First-principles data

r2SCAN+rVV10 with HSE06 band edges run on Ca5Sn2As6 (Pbam), Sb incorporated on the Sn sublattice, under the most favorable growth conditions for the defect finished: formation energy ΔEf with the Fermi level at the center of the bandgap = 0.76 eV
r2SCAN+rVV10 run on stannite Cu2HgSiTe4, (101) face, top layer a half layer of Hg, then Te finished: surface energy γ = 0.51 J/m²